Relaxed structures from a DFT study of Au on Mg's site in Mg3CdTe4 (P-43m)

They can include metastable forms and reference structures, such as a clean host or a free molecule. Learned potentials proposed many of the starting structures, and made any amorphous part.

A periodic cell (AuCd6Mg17Te24, charge +2, net moment 3 μB), relaxed in HSE06:
48
Lattice="6.4584 -6.4584 6.4584 6.4584 -6.4584 -6.4584 6.4584 12.9167 0" pbc="T T T"
Te 8.043 -4.791 -4.777
Te 8.084 1.646 -4.799
Te 11.294 4.806 -4.797
Mg 9.733 0.013 -3.305
Mg 9.648 6.441 -3.301
Mg 9.707 -6.49 -3.168
Au 6.457 -3.227 -3.22
Mg 12.935 3.188 -3.236
Te 4.869 -4.792 -1.675
Te 8.056 -1.672 -1.678
Te 11.308 -4.859 -1.62
Te 14.568 -1.646 -1.635
Te 11.282 1.603 -1.643
Te 4.814 1.653 -1.614
Te 8.103 4.839 -1.644
Te 14.564 4.798 -1.618
Cd 6.51 -6.498 0.017
Cd 13.015 -6.449 -0.012
Mg 9.722 -3.294 0.014
Mg 3.201 -3.168 0.011
Mg 16.15 -3.235 0.003
Cd 6.411 0.026 0.018
Cd 12.928 -0.022 -0.023
Cd 19.281 -0.019 -0.012
Mg 9.692 3.222 -0.038
Mg 16.127 3.152 0.009
Mg 3.252 3.302 0.008
Cd 6.461 6.465 -0.023
Te 8.1 -4.841 1.627
Te 4.819 -1.623 1.633
Te 11.266 -1.635 1.602
Te 8.122 1.602 1.596
Te 14.504 1.648 1.649
Te 4.876 4.803 1.649
Te 11.258 4.849 1.595
Te 8.116 8.086 1.6
Te 11.328 -8.124 1.675
Mg 6.461 -3.233 3.224
Mg 12.902 -3.198 3.225
Mg 9.709 -0.004 3.226
Mg 6.508 3.193 3.23
Mg 12.868 3.256 3.23
Mg 9.674 6.457 3.224
Mg 9.67 -6.431 3.289
Te 8.068 -8.063 4.837
Te 4.821 -4.815 4.812
Te 8.1 -1.649 4.809
Te 11.277 1.635 4.828

A periodic cell (AuCd6Mg17Te24, charge +1, net moment 2 μB), relaxed in HSE06:
48
Lattice="6.4584 -6.4584 6.4584 6.4584 -6.4584 -6.4584 6.4584 12.9167 0" pbc="T T T"
Cd 6.419 -6.415 -6.392
Te 8.096 1.632 -4.8
Te 11.284 4.827 -4.793
Te 8.178 -4.835 -4.744
Au 6.465 -3.251 -3.388
Mg 9.721 -0.02 -3.282
Mg 9.656 6.476 -3.275
Mg 9.77 -6.523 -3.177
Mg 12.924 3.203 -3.232
Te 4.83 -4.723 -1.711
Te 8.077 -1.733 -1.723
Te 11.28 -11.258 -1.599
Te 11.343 -4.882 -1.596
Te 14.572 -1.649 -1.641
Te 4.829 1.64 -1.628
Te 11.273 1.604 -1.643
Te 8.108 4.841 -1.648
Te 14.554 4.814 -1.629
Cd 6.465 -6.421 -0.065
Cd 6.455 -0.045 -0.061
Mg 9.715 -3.292 -0.017
Mg 3.197 -3.17 -0.008
Mg 16.153 -3.233 0.01
Cd 12.915 -0.027 -0.017
Mg 9.688 3.223 -0.021
Mg 16.108 3.201 0.034
Mg 3.281 3.255 0.025
Cd 6.473 6.472 -0.016
Cd 12.963 -6.516 0.07
Te 8.068 -4.813 1.612
Te 4.854 -1.651 1.613
Te 11.256 -1.65 1.61
Te 8.11 1.577 1.585
Te 14.489 1.646 1.646
Te 4.889 4.808 1.646
Te 11.267 4.878 1.579
Te 8.117 8.1 1.615
Te 11.213 -8.089 1.734
Mg 6.461 -3.233 3.245
Mg 12.911 -3.21 3.222
Mg 9.687 -0.022 3.237
Mg 6.507 3.177 3.229
Mg 12.867 3.273 3.225
Mg 9.694 6.475 3.239
Mg 9.61 -6.398 3.286
Te 11.273 1.635 4.819
Te 8.102 -1.665 4.855
Te 14.492 4.873 4.856

A periodic cell (AuCd6Mg17Te24, charge -1), relaxed in HSE06:
48
Lattice="6.4584 -6.4584 6.4584 6.4584 -6.4584 -6.4584 6.4584 12.9167 0" pbc="T T T"
Te 8.099 -4.805 -4.831
Te 11.281 -1.612 -4.841
Te 8.093 1.64 -4.847
Te 11.301 4.839 -4.843
Mg 9.667 -6.43 -3.259
Au 6.489 -3.235 -3.239
Mg 12.902 -3.211 -3.237
Mg 9.662 -0.004 -3.22
Mg 6.471 3.229 -3.235
Mg 12.932 3.25 -3.239
Mg 9.736 6.492 -3.223
Te 4.85 -4.798 -1.658
Te 1.66 -1.636 -1.652
Te 8.091 -1.63 -1.653
Te 8.116 4.834 -1.652
Te 8.102 -8.083 -1.636
Te 11.266 -4.796 -1.646
Te 14.555 -1.625 -1.64
Te 4.834 1.648 -1.638
Te 11.289 1.646 -1.647
Mg 9.725 -9.647 0.011
Cd 12.859 -6.467 0.002
Cd 6.438 -6.418 -0.039
Mg 3.275 -3.235 -0.027
Mg 9.655 -3.195 -0.018
Mg 16.156 -3.219 0
Cd 0.064 0.028 -0.001
Cd 6.489 -0.021 -0.034
Cd 12.919 0.014 0.001
Mg 3.213 3.221 0
Mg 9.697 3.237 0
Cd 6.476 6.463 -0.012
Te 11.309 -8.101 1.646
Te 8.095 -4.819 1.631
Te 4.831 -1.62 1.633
Te 11.288 -1.624 1.634
Te 14.57 1.64 1.621
Te 8.09 1.654 1.633
Te 11.294 4.831 1.633
Te 8.106 8.105 1.623
Mg 9.726 -6.464 3.195
Mg 6.464 -3.22 3.222
Mg 9.684 0.013 3.223
Mg 12.941 3.24 3.216
Mg 9.7 6.471 3.226
Te 4.834 -4.82 4.824
Te 8.092 -1.613 4.82
Te 11.294 1.645 4.814

A periodic cell (AuCd6Mg17Te24, net moment 1 μB), relaxed in HSE06:
48
Lattice="6.4584 -6.4584 6.4584 6.4584 -6.4584 -6.4584 6.4584 12.9167 0" pbc="T T T"
Cd 6.481 -6.428 -6.405
Te 11.315 -1.613 -4.821
Te 8.098 1.671 -4.833
Te 11.297 4.806 -4.836
Te 8.121 -4.848 -4.722
Mg 9.732 0.059 -3.266
Mg 9.662 6.421 -3.278
Mg 9.754 -6.501 -3.221
Au 6.49 -3.223 -3.242
Mg 12.964 3.243 -3.238
Te 8.105 -1.589 -1.753
Te 11.278 8.093 -1.769
Te 14.566 -1.621 -1.659
Te 8.083 4.812 -1.651
Te 11.304 -11.267 -1.609
Te 8.152 -8.111 -1.614
Te 11.313 -4.846 -1.611
Te 4.792 1.68 -1.613
Te 11.311 1.669 -1.645
Cd 6.465 -6.42 -0.094
Mg 3.268 -3.214 -0.077
Mg 9.661 -3.208 -0.076
Cd 6.478 0.002 -0.073
Mg 16.156 -3.221 -0.026
Cd 12.912 -0.004 -0.02
Mg 9.696 3.243 -0.006
Cd 6.482 6.476 -0.016
Mg 9.733 -9.692 0.069
Cd 12.921 -6.486 0.069
Mg 3.204 3.245 0.07
Te 8.077 -4.791 1.584
Te 4.863 -1.644 1.583
Te 11.253 -1.634 1.604
Te 8.098 1.63 1.613
Te 14.532 1.631 1.627
Te 11.297 4.871 1.595
Te 8.136 8.12 1.599
Te 11.277 -8.068 1.765
Mg 6.466 -3.22 3.225
Mg 12.887 -3.22 3.215
Mg 9.678 -0.003 3.228
Mg 6.469 3.217 3.228
Mg 12.911 3.26 3.207
Mg 9.709 6.486 3.222
Mg 9.644 -6.388 3.25
Te 8.073 -8.061 4.822
Te 11.289 1.639 4.801
Te 8.088 -1.634 4.852

A periodic cell (AuCd6Mg17Te24, charge +1), relaxed in HSE06:
48
Lattice="6.4584 -6.4584 6.4584 6.4584 -6.4584 -6.4584 6.4584 12.9167 0" pbc="T T T"
Cd 12.877 6.491 -6.329
Te 8.087 1.687 -4.806
Te 11.289 4.762 -4.802
Te 8.134 -4.893 -4.563
Mg 9.814 0.116 -3.325
Mg 9.565 6.338 -3.323
Mg 9.846 -6.606 -3.163
Au 6.461 -3.233 -3.247
Mg 13.005 3.219 -3.233
Te 8.127 -1.591 -1.885
Te 11.247 8.048 -1.884
Te 14.577 -1.623 -1.663
Te 11.302 -11.244 -1.551
Te 8.18 -8.141 -1.572
Te 11.362 -4.902 -1.599
Te 4.746 1.68 -1.565
Te 11.337 1.668 -1.633
Te 8.044 4.779 -1.636
Cd 6.454 -6.444 -0.131
Mg 9.666 -3.264 -0.134
Mg 3.253 -3.199 -0.133
Cd 6.475 -0.019 -0.126
Mg 16.149 -3.236 -0.038
Cd 12.904 -0.04 -0.021
Mg 9.69 3.224 -0.013
Cd 6.483 6.485 -0.019
Cd 12.957 -6.508 0.131
Mg 16.174 3.192 0.158
Mg 3.206 3.259 0.161
Te 8.034 -4.782 1.534
Te 4.89 -1.683 1.534
Te 11.209 -1.671 1.563
Te 8.113 1.556 1.577
Te 11.268 4.898 1.569
Te 8.17 8.124 1.565
Te 14.472 1.622 1.659
Te 4.908 4.83 1.663
Te 11.241 -8.031 1.904
Mg 6.46 -3.233 3.244
Mg 12.831 -3.228 3.222
Mg 9.668 -0.06 3.244
Mg 6.524 3.171 3.224
Mg 12.852 3.28 3.218
Mg 9.715 6.512 3.24
Mg 9.534 -6.312 3.309
Te 11.268 1.614 4.798
Te 8.078 -1.68 4.907
Te 14.471 4.891 4.857

A periodic cell (AuCd6Mg17Te24, charge +3, net moment 2 μB), relaxed in HSE06:
48
Lattice="6.4584 -6.4584 6.4584 6.4584 -6.4584 -6.4584 6.4584 12.9167 0" pbc="T T T"
Te 8.378 -5.029 -5.035
Te 8.065 1.662 -4.813
Te 11.201 4.82 -4.712
Mg 10.082 0.337 -3.594
Au 5.448 -3.112 -3.165
Te 8.05 -3.104 -3.156
Mg 12.88 3.249 -3.162
Mg 6.546 3.332 -3.196
Mg 9.584 6.496 -3.234
Mg 9.832 -6.624 -3.129
Te 11.359 -4.814 -1.692
Te 4.921 1.599 -1.739
Te 11.225 -11.172 -1.62
Te 8.043 -8.037 -1.633
Te 14.611 -1.555 -1.577
Te 11.279 1.637 -1.554
Te 8.11 4.862 -1.567
Te 1.568 -1.512 -1.501
Te 11.108 8.014 -1.446
Mg 3.428 3.292 -0.166
Cd 13.024 -6.441 -0.034
Mg 16.141 -3.198 0.017
Cd 19.039 -0.055 -0.031
Cd 12.981 0.041 0.03
Mg 16.011 3.232 -0.001
Mg 9.72 3.3 0.025
Cd 6.497 6.522 0.003
Cd 12.921 6.421 0.064
Mg 9.552 9.745 0.086
Mg 10.106 -3.589 0.375
Cd 6.151 0.4 0.405
Te 11.094 -7.872 1.479
Te 8.045 -4.787 1.64
Te 4.89 -1.707 1.628
Te 4.913 4.756 1.637
Te 11.338 -1.576 1.674
Te 8.195 1.672 1.692
Te 14.485 1.719 1.707
Te 11.275 4.864 1.694
Te 8.033 8.13 1.711
Mg 9.685 6.522 3.235
Mg 9.565 -6.416 3.3
Mg 6.506 -3.213 3.309
Mg 9.74 0.013 3.296
Mg 6.613 3.301 3.296
Mg 12.88 3.302 3.326
Te 8.144 -1.634 4.846
Te 11.279 1.661 4.887

A periodic cell (AuCd6Mg17Te24, charge +3), relaxed in HSE06:
48
Lattice="6.4584 -6.4584 6.4584 6.4584 -6.4584 -6.4584 6.4584 12.9167 0" pbc="T T T"
Te 8.312 -4.99 -4.978
Te 8.092 1.71 -4.81
Te 11.25 4.838 -4.724
Mg 10.024 0.289 -3.562
Au 5.123 -3.185 -3.215
Te 7.748 -3.041 -3.177
Mg 12.889 3.235 -3.166
Mg 6.53 3.344 -3.199
Mg 9.616 6.472 -3.217
Mg 9.786 -6.574 -3.134
Te 11.377 -4.817 -1.7
Te 4.911 1.638 -1.702
Te 11.261 -11.192 -1.615
Te 14.621 -1.545 -1.578
Te 11.278 1.63 -1.562
Te 14.529 4.844 -1.629
Te 8.105 4.868 -1.568
Te 1.617 -1.564 -1.545
Te 11.162 7.953 -1.391
Cd 13.119 -6.374 -0.086
Cd 19.115 -0.077 -0.062
Mg 3.363 3.288 -0.102
Mg 16.169 -3.171 0.016
Cd 12.988 0.048 0.03
Mg 16.065 3.231 -0.002
Mg 9.723 3.301 0.011
Cd 6.481 6.504 0.02
Cd 13.013 6.355 0.126
Mg 9.582 9.73 0.104
Mg 10.052 -3.56 0.298
Cd 6.159 0.406 0.409
Te 11.165 -7.831 1.444
Te 4.879 -1.683 1.645
Te 11.327 -1.582 1.64
Te 8.073 -4.793 1.669
Te 8.208 1.681 1.687
Te 14.537 1.718 1.715
Te 4.903 4.754 1.656
Te 11.278 4.853 1.7
Te 8.043 8.119 1.705
Mg 9.696 6.528 3.24
Mg 9.616 -6.404 3.312
Mg 6.502 -3.205 3.303
Mg 9.757 0.016 3.276
Mg 6.62 3.307 3.292
Mg 12.885 3.274 3.316
Te 8.164 -1.631 4.82
Te 11.284 1.655 4.89

A periodic cell (AuCd6Mg17Te24, charge +3), relaxed in DD-RSH-CAM:
48
Lattice="6.4584 -6.4584 6.4584 6.4584 -6.4584 -6.4584 6.4584 12.9167 0" pbc="T T T"
Te 8.318 -4.909 -5.019
Te 11.233 -1.757 -4.804
Te 8.106 1.66 -4.816
Te 11.265 4.849 -4.687
Te 7.775 -2.358 -4.133
Mg 10.17 0.421 -3.58
Mg 13.016 -3.154 -3.154
Mg 6.554 3.314 -3.223
Mg 9.627 6.466 -3.152
Mg 9.714 -6.49 -3.06
Mg 12.926 3.289 -3.1
Au 5.541 -3.221 -3.013
Te 4.957 1.572 -1.764
Te 11.251 -11.222 -1.65
Te 11.316 -4.763 -1.644
Te 14.602 -1.596 -1.566
Te 8.08 4.827 -1.555
Te 8.123 -8.073 -1.514
Te 11.316 1.68 -1.507
Te 8.048 11.302 -1.505
Te 11.082 7.965 -1.336
Mg 3.361 3.243 -0.28
Cd 13.106 -6.374 -0.162
Cd 13.019 0.043 0.047
Cd 19.138 -0.049 -0.045
Mg 16.108 3.134 0.042
Mg 9.688 3.291 0.048
Cd 6.449 6.479 0.007
Mg 16.183 -3.163 0.054
Cd 12.926 6.38 0.13
Mg 9.511 9.669 0.162
Mg 10.047 -3.543 0.406
Cd 6.114 0.354 0.417
Te 11.327 -7.983 1.532
Te 8.106 -4.881 1.725
Te 4.749 -1.654 1.704
Te 11.349 -1.565 1.68
Te 8.139 1.683 1.695
Te 11.261 4.807 1.733
Te 14.545 1.682 1.752
Te 7.967 8.065 1.774
Mg 6.46 -3.226 3.238
Mg 9.744 0.049 3.249
Mg 12.887 3.246 3.33
Mg 9.672 6.475 3.251
Mg 9.644 -6.527 3.364
Te 8.139 -1.637 4.713
Te 11.255 1.653 4.902

A periodic cell (AuCd6Mg17Te24, charge +2, net moment 3 μB), relaxed in DD-RSH-CAM:
48
Lattice="6.4584 -6.4584 6.4584 6.4584 -6.4584 -6.4584 6.4584 12.9167 0" pbc="T T T"
Te 8.06 -4.797 -4.783
Te 11.332 -1.659 -4.805
Te 8.088 1.655 -4.796
Te 11.29 4.798 -4.794
Mg 9.738 0.019 -3.312
Mg 9.642 6.435 -3.308
Mg 9.713 -6.494 -3.161
Au 6.456 -3.227 -3.22
Mg 12.934 3.186 -3.236
Te 4.85 -4.798 -1.668
Te 8.074 -1.668 -1.671
Te 11.307 -4.854 -1.624
Te 14.571 -1.651 -1.639
Te 11.278 1.607 -1.645
Te 4.811 1.661 -1.618
Te 8.106 4.835 -1.646
Te 14.569 4.791 -1.622
Cd 6.515 -6.505 0.023
Cd 13.024 -6.443 -0.018
Mg 9.729 -3.3 0.02
Mg 3.194 -3.163 0.018
Mg 16.15 -3.234 0.001
Cd 6.407 0.033 0.024
Cd 12.928 -0.023 -0.023
Cd 19.273 -0.024 -0.017
Mg 16.123 3.143 0.004
Mg 9.692 3.222 -0.036
Mg 3.256 3.311 0.003
Cd 6.46 6.465 -0.023
Te 8.104 -4.837 1.633
Te 4.814 -1.627 1.639
Te 11.262 -1.637 1.606
Te 8.127 1.606 1.6
Te 11.253 4.844 1.6
Te 8.12 8.088 1.605
Te 11.31 -8.117 1.667
Te 14.506 1.652 1.654
Mg 6.46 -3.233 3.225
Mg 12.902 -3.195 3.224
Mg 9.71 -0.002 3.225
Mg 6.51 3.195 3.229
Mg 12.866 3.255 3.23
Mg 9.672 6.455 3.224
Mg 9.666 -6.426 3.296
Te 8.071 -8.068 4.832
Te 4.815 -4.812 4.804
Te 8.106 -1.652 4.801
Te 11.272 1.639 4.824

A periodic cell (AuCd6Mg17Te24, charge +1, net moment 2 μB), relaxed in DD-RSH-CAM:
48
Lattice="6.4584 -6.4584 6.4584 6.4584 -6.4584 -6.4584 6.4584 12.9167 0" pbc="T T T"
Cd 6.417 -6.413 -6.388
Te 8.103 1.637 -4.798
Te 11.278 4.82 -4.792
Te 8.2 -4.825 -4.733
Au 6.465 -3.253 -3.405
Mg 9.729 -0.017 -3.292
Mg 9.649 6.474 -3.286
Mg 9.773 -6.524 -3.174
Mg 12.919 3.202 -3.23
Te 4.814 -4.713 -1.712
Te 8.095 -1.742 -1.722
Te 11.272 -11.256 -1.603
Te 11.343 -4.883 -1.6
Te 14.572 -1.651 -1.645
Te 4.829 1.647 -1.638
Te 11.268 1.606 -1.646
Te 8.111 4.839 -1.65
Te 14.558 4.809 -1.636
Cd 6.478 -6.428 -0.057
Cd 6.442 -0.037 -0.053
Mg 9.725 -3.305 -0.007
Mg 3.187 -3.158 0.001
Mg 16.152 -3.232 0.006
Cd 12.913 -0.029 -0.019
Mg 9.689 3.225 -0.022
Mg 16.102 3.198 0.03
Mg 3.285 3.256 0.022
Cd 6.473 6.474 -0.017
Cd 12.967 -6.516 0.072
Te 8.07 -4.81 1.62
Te 4.851 -1.658 1.623
Te 11.254 -1.653 1.613
Te 8.112 1.579 1.583
Te 14.489 1.648 1.645
Te 4.891 4.802 1.647
Te 11.265 4.876 1.581
Te 8.12 8.106 1.622
Te 11.192 -8.1 1.743
Mg 12.915 -3.208 3.218
Mg 9.688 -0.019 3.237
Mg 6.509 3.176 3.227
Mg 12.867 3.274 3.223
Mg 9.692 6.473 3.238
Mg 9.608 -6.396 3.292
Mg 6.461 -3.234 3.251
Te 11.271 1.641 4.814
Te 8.108 -1.666 4.852
Te 14.492 4.872 4.852

A periodic cell (AuCd6Mg17Te24, charge -1), relaxed in DD-RSH-CAM:
48
Lattice="6.4584 -6.4584 6.4584 6.4584 -6.4584 -6.4584 6.4584 12.9167 0" pbc="T T T"
Te 8.102 -4.8 -4.825
Te 11.275 -1.615 -4.836
Te 8.099 1.643 -4.843
Te 11.297 4.834 -4.837
Mg 9.667 -6.43 -3.26
Au 6.487 -3.236 -3.239
Mg 12.902 -3.212 -3.238
Mg 9.662 -0.004 -3.218
Mg 6.471 3.229 -3.236
Mg 12.933 3.251 -3.238
Mg 9.736 6.493 -3.224
Te 4.845 -4.796 -1.661
Te 11.261 -4.794 -1.652
Te 1.666 -1.637 -1.655
Te 8.094 -1.637 -1.657
Te 11.286 1.652 -1.652
Te 8.121 4.831 -1.658
Te 8.107 -8.085 -1.64
Te 14.56 -1.628 -1.646
Te 4.829 1.65 -1.644
Mg 9.725 -9.647 0.011
Cd 12.859 -6.467 0.001
Cd 6.438 -6.419 -0.038
Mg 3.275 -3.235 -0.027
Mg 9.655 -3.196 -0.017
Mg 16.156 -3.218 0.001
Cd 0.064 0.028 0
Cd 6.489 -0.021 -0.035
Cd 12.919 0.013 0
Mg 3.213 3.22 0
Mg 9.698 3.238 0.001
Cd 6.476 6.462 -0.013
Te 11.306 -8.105 1.649
Te 8.098 -4.815 1.637
Te 4.829 -1.624 1.636
Te 11.282 -1.627 1.639
Te 14.573 1.645 1.624
Te 8.096 1.657 1.638
Te 11.29 4.827 1.639
Te 8.108 8.11 1.626
Mg 9.726 -6.465 3.193
Mg 6.462 -3.221 3.223
Mg 9.684 0.013 3.225
Mg 12.942 3.241 3.216
Mg 9.7 6.473 3.225
Te 4.829 -4.819 4.821
Te 8.094 -1.619 4.815
Te 11.292 1.652 4.809

A periodic cell (AuCd6Mg17Te24, net moment 1 μB), relaxed in DD-RSH-CAM:
48
Lattice="6.4584 -6.4584 6.4584 6.4584 -6.4584 -6.4584 6.4584 12.9167 0" pbc="T T T"
Cd 6.479 -6.43 -6.404
Te 11.316 -1.616 -4.817
Te 8.099 1.678 -4.827
Te 11.296 4.8 -4.829
Te 8.136 -4.857 -4.716
Mg 9.744 0.071 -3.27
Mg 9.65 6.41 -3.281
Mg 9.765 -6.511 -3.218
Au 6.484 -3.223 -3.242
Mg 12.971 3.241 -3.239
Te 8.124 -1.579 -1.76
Te 11.259 8.082 -1.774
Te 14.568 -1.622 -1.661
Te 11.302 -11.26 -1.608
Te 8.156 -8.113 -1.614
Te 11.312 -4.843 -1.619
Te 4.79 1.681 -1.613
Te 11.313 1.677 -1.643
Te 8.082 4.808 -1.648
Cd 6.465 -6.425 -0.092
Mg 3.264 -3.213 -0.078
Mg 9.664 -3.21 -0.079
Cd 6.48 0.003 -0.074
Mg 16.156 -3.22 -0.029
Cd 12.913 -0.004 -0.02
Mg 9.695 3.243 -0.005
Cd 6.48 6.477 -0.016
Mg 9.727 -9.695 0.072
Cd 12.925 -6.481 0.067
Mg 3.209 3.246 0.074
Te 8.076 -4.787 1.581
Te 4.865 -1.651 1.582
Te 11.248 -1.635 1.6
Te 8.103 1.628 1.612
Te 14.531 1.635 1.636
Te 11.291 4.87 1.596
Te 8.143 8.12 1.597
Te 11.257 -8.059 1.768
Mg 6.467 -3.221 3.226
Mg 12.882 -3.216 3.215
Mg 9.678 -0.006 3.229
Mg 6.474 3.217 3.225
Mg 12.907 3.262 3.208
Mg 9.711 6.49 3.224
Mg 9.631 -6.379 3.255
Te 8.076 -8.064 4.819
Te 11.286 1.642 4.797
Te 8.091 -1.642 4.851

A periodic cell (AuCd6Mg17Te24, charge +1), relaxed in DD-RSH-CAM:
48
Lattice="6.4584 -6.4584 6.4584 6.4584 -6.4584 -6.4584 6.4584 12.9167 0" pbc="T T T"
Cd 12.875 6.49 -6.33
Te 11.363 -1.632 -4.792
Te 8.092 1.692 -4.804
Te 11.284 4.757 -4.799
Te 8.147 -4.895 -4.561
Mg 9.817 0.119 -3.326
Mg 9.562 6.335 -3.324
Mg 9.849 -6.608 -3.161
Au 6.46 -3.232 -3.248
Mg 13.004 3.219 -3.233
Te 8.14 -1.59 -1.887
Te 11.234 8.048 -1.886
Te 14.58 -1.628 -1.666
Te 11.297 -11.241 -1.557
Te 8.185 -8.145 -1.576
Te 11.36 -4.896 -1.603
Te 4.743 1.685 -1.569
Te 11.333 1.672 -1.637
Te 8.047 4.773 -1.639
Cd 6.455 -6.446 -0.129
Mg 9.668 -3.265 -0.132
Mg 3.251 -3.199 -0.13
Cd 6.474 -0.016 -0.124
Mg 16.149 -3.235 -0.038
Cd 12.903 -0.04 -0.022
Mg 9.69 3.224 -0.013
Cd 6.482 6.485 -0.019
Cd 12.96 -6.507 0.129
Mg 16.172 3.191 0.157
Mg 3.209 3.26 0.16
Te 8.037 -4.778 1.538
Te 4.887 -1.688 1.538
Te 11.206 -1.674 1.567
Te 8.117 1.562 1.581
Te 11.264 4.893 1.575
Te 8.174 8.127 1.57
Te 14.475 1.625 1.663
Te 11.228 -8.03 1.906
Mg 6.46 -3.233 3.245
Mg 12.832 -3.228 3.221
Mg 9.668 -0.059 3.243
Mg 6.525 3.173 3.223
Mg 12.851 3.279 3.218
Mg 9.714 6.51 3.24
Mg 9.532 -6.309 3.311
Te 11.263 1.618 4.794
Te 8.083 -1.684 4.902
Te 14.475 4.887 4.852

A periodic cell (AuCd6Mg17Te24, charge +3, net moment 2 μB), relaxed in DD-RSH-CAM:
48
Lattice="6.4584 -6.4584 6.4584 6.4584 -6.4584 -6.4584 6.4584 12.9167 0" pbc="T T T"
Te 8.396 -5.023 -5.03
Te 8.07 1.67 -4.815
Te 11.197 4.819 -4.71
Mg 10.091 0.355 -3.598
Au 5.402 -3.117 -3.171
Te 8.017 -3.12 -3.161
Mg 6.547 3.328 -3.196
Mg 12.88 3.252 -3.164
Mg 9.585 6.493 -3.227
Mg 9.841 -6.633 -3.121
Te 11.347 -4.8 -1.697
Te 4.916 1.602 -1.741
Te 11.223 -11.169 -1.623
Te 8.048 -8.043 -1.637
Te 14.612 -1.559 -1.582
Te 11.279 1.647 -1.554
Te 8.112 4.853 -1.57
Te 1.578 -1.519 -1.506
Te 11.107 8.003 -1.435
Mg 3.435 3.302 -0.175
Cd 13.028 -6.435 -0.043
Mg 16.143 -3.194 0.016
Cd 19.042 -0.059 -0.035
Cd 12.983 0.043 0.032
Mg 16.015 3.236 -0.001
Mg 9.719 3.301 0.028
Cd 6.498 6.519 0.001
Cd 12.924 6.413 0.073
Mg 9.553 9.737 0.088
Mg 10.114 -3.594 0.387
Cd 6.157 0.396 0.4
Te 11.093 -7.86 1.468
Te 8.051 -4.784 1.647
Te 4.885 -1.709 1.629
Te 4.9 4.757 1.646
Te 11.339 -1.58 1.68
Te 8.195 1.678 1.696
Te 14.496 1.724 1.713
Te 11.271 4.856 1.703
Te 8.035 8.132 1.716
Mg 9.685 6.521 3.235
Mg 9.567 -6.417 3.296
Mg 6.502 -3.214 3.307
Mg 9.742 0.015 3.293
Mg 6.611 3.304 3.294
Mg 12.882 3.299 3.327
Te 8.149 -1.636 4.836
Te 11.274 1.663 4.885

A periodic cell (AuCd6Mg17Te24, charge +3), relaxed in DD-RSH-CAM with forces of up to 0.15 eV/Å left:
48
Lattice="6.4584 -6.4584 6.4584 6.4584 -6.4584 -6.4584 6.4584 12.9167 0" pbc="T T T"
Te 8.331 -4.996 -4.986
Te 8.101 1.719 -4.81
Te 11.24 4.836 -4.721
Mg 10.036 0.301 -3.565
Au 5.09 -3.188 -3.227
Te 7.726 -3.084 -3.166
Mg 12.891 3.245 -3.168
Mg 6.54 3.341 -3.194
Mg 9.616 6.473 -3.216
Mg 9.792 -6.576 -3.139
Te 11.367 -4.805 -1.707
Te 4.91 1.638 -1.711
Te 11.252 -11.186 -1.613
Te 8.079 -8.073 -1.635
Te 14.618 -1.546 -1.584
Te 11.28 1.643 -1.565
Te 8.118 4.866 -1.567
Te 1.619 -1.573 -1.549
Te 11.171 7.953 -1.388
Cd 13.121 -6.369 -0.096
Cd 19.114 -0.073 -0.055
Mg 3.369 3.291 -0.11
Mg 16.164 -3.167 0.01
Cd 12.984 0.049 0.033
Mg 16.059 3.234 -0.001
Mg 9.723 3.299 0.019
Cd 6.482 6.501 0.019
Cd 13.014 6.354 0.129
Mg 9.581 9.732 0.108
Mg 10.064 -3.562 0.313
Cd 6.161 0.4 0.4
Te 11.168 -7.823 1.437
Te 4.881 -1.691 1.646
Te 8.082 -4.792 1.68
Te 11.33 -1.585 1.656
Te 8.205 1.684 1.69
Te 14.541 1.723 1.722
Te 4.896 4.753 1.658
Te 11.27 4.851 1.711
Te 8.046 8.125 1.707
Mg 9.691 6.531 3.243
Mg 9.611 -6.407 3.315
Mg 6.501 -3.212 3.304
Mg 9.754 0.021 3.275
Mg 6.614 3.31 3.289
Mg 12.882 3.272 3.317
Te 8.171 -1.639 4.807
Te 11.279 1.658 4.889
